Calculations on the bcc/hcp Ta(110)/Ru(0001) heterointerface (lower crystal first, 9:11 ratio of surface cells, max. strain 0.1%, 5° between close-packed directions of adjacent crystals) with r2SCAN meta-GGA (remark: an idealized interface) yield a net Bader charge per unit area of the lower Ta of 5.3 e/nm² and a net Bader charge per unit area of the upper Ru of -5.3 e/nm².